Task: estimate the LDA on r²SCAN+rVV10 geometries result for paired Gd_Hf and V_O at the 180° DW on (010) in o-HfO2 (Pca2_1) (with tetragonal displacements inverted across the wall and no slip of the polar layers, giving local Pbca order, defect associate of charge +1 occupying (0, 0, 0) and (0.25, -0.25, 0.25) in reduced coordinates of the nonpolar parent, 3-fold coordinated oxygen site, 53 Å² of wall per associate) (remark: not checked against measurements; uncorrected for its images' field, which can attract the wall).
Answer: energy of attraction between the defect and the domain wall (negative if they repel) 0.040 eV and abs(ΔE) between the two domains 0.000 eV

Q: What does HSE06 ΔSCF on r²SCAN geometries give for an O atom (neighbours Zn at 2.03 Å (which has 4 O), In at 2.15 Å (5 O), In at 2.21 Å (5 O), In at 2.28 Å (6 O); 2.7 Å from the defect) at an O vacancy (charge 0; the missing O was bonded to 1 In and 3 Zn; nearest metals Zn at 1.7 Å, Zn at 1.8 Å, Zn at 2.1 Å, In at 2.2 Å and Zn at 2.9 Å) in amorphous In-Zn-O with In:Zn = 1:5 (remark: not checked against measurements; a learned potential made the glass; it may ionize in a larger cell)?
A: The O 1s chemical shift in binding energy, referenced to the average of all O sites in the defect-free film is 0.14 eV.

Q: What does r²SCAN+rVV10 give for the reaction [C2H2N3]* + MoO2Cl2 → Cl* + [C2H2N3]MoO2Cl at a full inhibitor layer of 1,2,4-triazole (bound by triazole + NH2* → C2H2N3* + NH3; 3.4 per nm²) on amorphous Si3N4 surface with 4.3 NH2 nm⁻² and 4.3 NH nm⁻² (1.16 nm² surface unit cell) (remark: not checked against measurements; an unconfirmed saddle; its edge-sharing tetrahedra may be unusually reactive; one patch of a glass that a learned potential made; the slab has a lower form)?
A: The ETS − E(separated reactants) is 0.57 eV and the barrier height measured from the adsorbed state is 1.84 eV.

Task: estimate the DFT (PBEsol) result for wurtzite ZnO with uncompensated vacancies on 4.17% of the O sites (stress-free, Zn48O46 cell, uniform polarization reversal through the layered hexagonal structure) (remark: not checked against measurements).
Answer: activation barrier for ferroelectric switching 130.8 meV per formula unit, energy of the switched state relative to the initial state, with the dopant sites unchanged -0.1 meV per formula unit and Ps = ΔP/2 along the c axis 86.4 μC/cm2

Task: estimate the r2SCAN meta-GGA result for a Ga atom (bonded to 4 O; 3.00 Å from the defect) at interstitial H (charge +1; as a hydroxyl; nearest metals Zn at 2.4 Å, Zn at 2.6 Å, Zn at 2.6 Å, Zn at 3.0 Å and Ga at 3.0 Å) in amorphous Ga-Zn oxide (Ga:Zn = 1:5) (remark: such values missed their lab check; a learned potential made the glass).
Answer: quadrupole interaction constant C_Q of the ⁷¹Ga nucleus -22.4 MHz and electric field gradient asymmetry parameter 0.28

Task: estimate the rev-vdW-DF2//r²SCAN+rVV10 result for InCl3 adsorbed on hydroxylated wurtzite ZnO(10-10), with 3.0 terminal OH, 3.0 bridging OH and 3.0 H2O per nm² (coverage 0.75 per nm², intact) (remark: not checked against measurements; counts from the monomer, though the vapour can be largely dimers; a bond of the surface opens).
Answer: E_ads (negative for stable adsorption) -1.76 eV

Q: What does RPBE ΔSCF on r²SCAN+rVV10 geometries give for a surface Ti atom (bonded to 8 Si, and to N of the adsorbate; level with the adsorbate-free surface's top heavy atom) beside intact adsorbed NH3 on pristine (001) facet of C54-type TiSi2 (coverage = 0.64/nm2) (remark: its lab check passed, but had no case like this; the thin slab distorts; the surface is metastable, as it has a lower form; its calibration, in a metal, may not carry over)?
A: The BE(Ti 2p3/2) relative to the Fermi edge with single-line experimental calibration is 453.99 eV.

Task: estimate the r2SCAN meta-GGA result for boron on Si sites in the tetragonal MoSi2(110) / Ti-terminated TiN(111) coincidence interface (0.71 nm² of interface per solute atom, surface cell ratio 4:9, relative rotation 0.1°, residual TiN strain 0.9% / 0.6%) (remark: not checked against measurements; an idealized interface, with no sites tried inside the TiN; the conductor would break within itself first).
Answer: ΔE_seg (substitutional site in bulk MoSi2 → TiN fracture surface, < 0 if bound) 0.18 eV

Q: What does HSE06-D3(BJ)//r²SCAN+rVV10 give for the reaction SiH2Cl* → SiH2* + Cl* (decomposition of an adsorbed fragment; the group's Cl moves to a surface Si atom that is three or more bonds from its site, and its Si atom bonds to a surface Si atom that is bonded to its site) at two neighbouring rebonded atoms at a step's foot (Si-SiH2Cl and Si-Cl) on (001)-oriented silicon with an otherwise bare 2×1 surface and rebonded SB step edges (surface cell area 4.73 nm²) (remark: not checked against measurements; a bare dimer is flat rather than buckled in some state; its electronic state is in doubt; the steps were kept buckled, though a level form with spins is lower in some methods)?
A: The ΔE to the best-site product found is -0.92 eV.

Q: What does CCSD(T) with measured sublimation enthalpies and rev-vdW-DF2's formation energy of the solid give for the reaction IrCp(CO)2(g) + Al(CH3)3(g) + H2(g) → IrAl(s) + CpH(g) + 1/3 C2H2(g) + 2 CO(g) + 7/3 CH4(g)?
A: The heat of reaction at 298 K (ΔH) is -1.33 eV.

Q: What does rev-vdW-DF2 give for H(ads) on Mo(110) predosed with F to 10.7 atoms per nm² (1.12 nm² surface supercell) (remark: this method missed its lab check on clean surfaces; the layer has a lower arrangement that the search missed)?
A: The formation energy relative to H2(g) is -0.57 eV and the coverage-induced change in adsorption energy from the clean surface (positive if weaker) is 0.13 eV.

Q: What does HSE06 ΔSCF on r²SCAN+rVV10 geometries give for an N atom (in C4H12NSi; bonded to 2 C and Si; accepting an H bond from O) of the adsorbed product of the step O-H* + SiMe2(NMe2)2 → O-SiMe2(NMe2)* + HNMe2 on α-Al2O3 (0001) (hydroxylated, bridging OH: 15.3 nm⁻²) (coverage = 0.73/nm2) (remark: not checked against measurements; the product may have lower forms)?
A: The N 1s binding energy shift relative to N bonded to 2 C and one Si in gas-phase SiMe2(NMe2)2 is -0.71 eV.

Q: What does rev-vdW-DF2//r²SCAN+rVV10 give for the reaction SiH3* + H* → SiH2* + H2(g) (elimination from an adsorbed fragment; the group's H leaves with the other site's H) at the two atoms of one dimer (Ge-SiH3 and Ge-H) on otherwise hydrogen-covered germanium (001)-(2×1) surface (surface cell area 2.56 nm²) (remark: not checked against measurements; a structure isn't fully relaxed; the path's product lies well above the lowest)?
A: The E_rxn to fully separated products is 2.17 eV and the desorption energy of the volatile product is 0.05 eV.

Task: estimate the r2SCAN meta-GGA result for slip by 1/6[11-2] on the (111) plane in cubic zinc monoselenide in F-43m, no. 216 (glide set, free-hole concentration of 10×10²⁰ cm⁻³).
Answer: length of the slip vector, b 2.313 angstrom

Q: What does r2SCAN meta-GGA give for diffusion of the pair of substitutional Fe and a vacancy on Ti sites along the Σ5 (310)[001] symmetric tilt grain boundary in rock-salt TiN (remark: not checked against measurements)?
A: The ΔE_seg (reference: same defect in bulk TiN, negative = segregation favored) is -1.05 eV.

Task: estimate the HSE06 ΔSCF on r²SCAN+rVV10 geometries result for a C atom (bonded to 3 H and Al, and to Mg of the surface) of intact adsorbed AlMe3 on clean (100) surface of MgO (coverage = 0.71/nm2) (remark: not checked against measurements).
Answer: shift in C 1s binding energy from that of C bonded to 3 H and Al in gaseous trimethylaluminum (TMA) -1.74 eV

Q: What does ωB97M-V//ωB97X-D3(BJ) give for gaseous MoO(acac)⁻ (anion of: (acetylacetonato)oxomolybdenum) (remark: spin-contaminated)?
A: The spin multiplicity of the ground state is 1.

Q: What does rev-vdW-DF2 give for the reaction WOCl4(g) + 7 SiHCl3(g) → WSi2(s) + 4 SiCl4(g) + SiCl3OH(g) + 6 HCl(g) (remark: this method missed its lab check, putting depositions too far uphill)?
A: The electronic energy of reaction is 1.00 eV, the reaction free energy ΔG(T = 200 °C, pi = 1 bar for each gas) is -0.45 eV, the reaction free energy ΔG(T = 300 °C, pi = 1 bar for each gas) is -0.75 eV and the reaction free energy ΔG(T = 400 °C, pi = 1 bar for each gas) is -1.05 eV.

Q: What does transition-state theory on optB88-vdW//r²SCAN+rVV10 give for the reaction O-H* + Ru(acac)2(CO)2 → O-Ru(acac)(CO)2* + Hacac (Ru(acac)2(CO)2 = bis(acetylacetonato)dicarbonylruthenium) at a full inhibitor layer of (dimethylamino)trimethylsilane (bound by SiMe3(NMe2) + H* → SiC3H9* + C2H7N; 2.8 per nm²) on amorphous SiO2 with 4.1 OH per nm² (1.45 nm² cell, gas at 10 Pa) (remark: not checked against measurements; from a constrained structure, not a true saddle; one patch of a glass that a learned potential made; the slab has a lower form; with estimated vibrations)?
A: The log10 of the first-order rate constant for reaction of the adsorbed species, in s⁻¹, at 250 °C is -28.0.

Task: estimate the transition-state theory on optB88-vdW//r²SCAN+rVV10 result for the reaction O-H* + Hf(NMe2)4 → O-Hf(NMe2)3* + HNMe2 (Hf(NMe2)4 = tetrakis(dimethylamido)hafnium) at a full inhibitor layer of iodoethane (bound by EtI → C2H5* + I*; 1.7 per nm²), less one molecule per cell, on amorphous HfO2 with 6.7 OH/nm² (1.19 nm² periodic slab, gas held at 10 Pa) (remark: not checked against measurements; one patch of a glass that a learned potential made; other bonds change too; with estimated vibrations).
Answer: log10 of the site-normalized net reaction rate in s⁻¹ at 150 °C, with competing channels neglected 4.1, log10 of the site-normalized net reaction rate in s⁻¹ at 250 °C, with competing channels neglected 4.1 and log10 of the site-normalized net reaction rate in s⁻¹ at 350 °C, with competing channels neglected 3.3

Q: What does r²SCAN+rVV10 give for a polar o-phase (Pca21) ZrO2 (110) film with 8 layers of metal ions and vacuum on both sides (polar axis [001], F-substituted surfaces, 3 O per 37 Å² on each face exchanged for 2 F apiece) (remark: not checked against measurements; it may have no barrier to the lower form; only metastable)?
A: The surface energy (mean of both faces, relative to the crystal and free HF and H2O at 0 K) is -0.82 J/m², the E − E_ref (ref.: bulk monoclinic P21/c with isolated HF and H2O at 0 K) is -204.2 meV per cation, the E_sub per substitution of 2 F for one O on the pristine slab, using HF and producing H2O (negative when energetically favoured) is -2.095 eV, the E − E_min (E_min: lowest energy found for this film) is 64 meV per cation, the size of the vacuum-level shift from one face to the other is 0.13 eV and the ΔIP vs. bare film (bulk VBM reference, mean of both surfaces) is 3.46 eV.

Task: estimate the r2SCAN meta-GGA result for an In atom (neighbours O at 2.05, 2.08, 2.11, 2.16 and 2.22 Å; nearest metal Ga at 3.00 Å; 5.55 Å from the defect) at an O vacancy (charge +1; the missing O was bonded to 2 In and 1 Ga; nearest metals In at 2.0 Å, In at 2.2 Å, Ga at 2.8 Å, Zn at 3.8 Å and Zn at 4.0 Å) in amorphous InGaZnO4 of low density (5.53 g/cm³) (remark: a learned potential made the glass; this form is never the stable one in HSE06).
Answer: s-projected atomic spin population (PAW sphere) 0.001 electrons, l = 1 projected spin population in the atom's PAW augmentation sphere 0.001 electrons and on-site d spin population (PAW sphere) 0.001 electrons

Q: What does a collision-limit estimate on ωB97M-V//PBE0-D3(BJ) give for the gas-phase reaction Ti(OH)4 → Ti(OH)3 + OH (remark: not checked against measurements)?
A: The log10 of an upper bound on the high-pressure rate constant in s⁻¹ at 200 °C is -28.6, the log10 of an upper bound on the high-pressure rate constant in s⁻¹ at 300 °C is -20.5 and the log10 of an upper bound on the high-pressure rate constant in s⁻¹ at 400 °C is -14.8.

Q: What does r²SCAN ΔSCF on r²SCAN+rVV10 geometries give for a Ru atom (bonded to 7 C, and to 2 Al of the surface) of intact adsorbed tricarbonyl(2,3-dimethylbutadiene)ruthenium on clean (110) surface of RuAl (coverage = 1.00/nm2) (remark: its lab check passed, but had no case like this; its calibration, in a metal, may not carry over; at best metastable, as a reacted form is lower; less sure for a transition metal in a compound)?
A: The BE(Ru 3d5/2) relative to the Fermi edge with single-line experimental calibration is 280.27 eV.

Task: estimate the HSE06 + Boltzmann transport with a constant mean free path result for primitive tetragonal LuRh4B4 (after r2SCAN structural relaxation) (remark: the same calculation in r2SCAN missed its lab check).
Answer: apparent charge-carrier density from the modulus of the mean Hall constant at 295 K 4.39 ×10²² cm⁻³ and 295 K Hall mobility per nm of MFP 1.01 cm² V⁻¹ s⁻¹

Q: What does rev-vdW-DF2 give for the elementary step W(C2H5)F4* + * → WF4* + C2H5* on W(110)?
A: The tungsten-carbon distance in the activated complex (bond being broken) is 2.69 angstrom, the transition-state imaginary-mode wavenumber with immobile slab atoms, sign dropped is 46 cm-1, the net atomic Bader charges summed over the adsorbate in the transition state is -1.43 e and the ΔE_ZPE‡ for the forward reaction is -0.03 eV.

Task: estimate the HSE06-D3(BJ)//r²SCAN+rVV10 result for the etch step (*F)(*O)TiF3 → the surface without it + TiF4(g) (TiF4 leaving; once the site has reacted with 4 HF) on clean anatase TiO2(101) (surface unit cell of 1.16 nm²) (remark: not checked against measurements).
Answer: energy of reaction with the products at infinite separation 1.57 eV

Q: What does DD-r²SCAN give for Be incorporated on the Si sublattice in 4H-carborundum in P6_3mc, no. 186 (h configuration on the Si sublattice, M(q = 0) = 2 μ_B, M(q = -1) = 1 μ_B) (remark: the spin is unsure; such values missed their lab check)?
A: The effective vibrational energy ħΩ of the charge 0 state along the 0/-1 configuration coordinate is 48 meV, the E(q = -1, Req of q = 0) − E(q = -1, Req of q = -1) is 0.55 eV, the mean number of phonons emitted (Huang–Rhys factor) on relaxing in charge state -1 from the charge 0 geometry is 6.8 and the effective vibrational energy ħΩ of the charge -1 state along the 0/-1 configuration coordinate is 76 meV.

Q: What does scalar-relativistic r²SCAN give for a pair of neutral Be and Na atoms in vacuum (lowest-lying state found, classical elastic scattering, repulsive part of the interaction, Be initially at rest, vs. Na lab kinetic energy) (remark: not checked against measurements)?
A: The nuclear stopping cross section at 355 eV is 193 eV Å², the nuclear stopping cross section at 1065 eV is 283 eV Å², the nuclear stopping cross section at 3551 eV is 318 eV Å² and the nuclear stopping cross section at 10653 eV is 299 eV Å².

Q: What does r²SCAN+rVV10 give for a neutral Sc atom on Ga's site in bare GaN(10-10) surface (surface cell area 1.32 nm²)?
A: The avg. Sc-host bond length (top atomic layer) is 2.02 angstrom, the average Sc–host bond length for Sc in the second atomic layer is 2.06 angstrom, the d_mean of the Sc–host bonds, Sc in the 3rd atomic layer is 2.08 angstrom, the mean length of the Sc atom's bonds to the host (in the fourth atomic layer) is 2.06 Å and the mean Sc-host bond distance (Sc in the 6th atomic layer) is 2.05 angstrom.

Task: estimate the LAK on r²SCAN geometries result for a Ga atom (bonded to 4 O; 3.73 Å from the defect) at interstitial H (charge +1; as a hydroxyl; nearest metals Ga at 2.5 Å, Ga at 2.6 Å, In at 2.7 Å, Ga at 2.7 Å and In at 2.9 Å) in amorphous In-Ga oxide (In:Ga = 1:2) (remark: such values missed their lab check; a learned potential made the glass; includes a lasting rearrangement of the glass).
Answer: quadrupole interaction constant C_Q of the ⁷¹Ga nucleus 19.6 MHz

Task: estimate the r2SCAN meta-GGA result for the Σ35 (513)[11-2] symmetric tilt grain boundary in rock-salt TaC (remark: not checked against measurements).
Answer: work of separation of the interface 3.83 J/m²